Within HSE06 on r²SCAN geometries, an In atom (bonded to 5 O at 2.08 to 2.26 Å) in low-density non-crystalline InGaZnO4 (mass density 4.75 g/cm³) (quenched structure 7, no defects) (remark: such values missed their lab check, which had only other elements; a learned potential made the glass) is found to have a quadrupole coupling C_Q of ¹¹⁵In of 230 MHz.
Within HSE06 on r²SCAN geometries, an In atom (bonded to 5 O; 3.83 Å from the defect) at an O vacancy holding one H (charge +1; as H on metal; the missing O was bonded to 1 In, 1 Ga and 1 Zn; nearest metals Ga at 1.7 Å, Zn at 2.1 Å, In at 2.1 Å, In at 3.6 Å and In at 3.8 Å) in non-crystalline In–Ga–Zn oxide with [In]:[Ga]:[Zn] = 2:1:1 (remark: such values missed their lab check, which had only other elements; a learned potential made the glass) is found to have a quadrupole coupling C_Q of ¹¹⁵In of -246 MHz.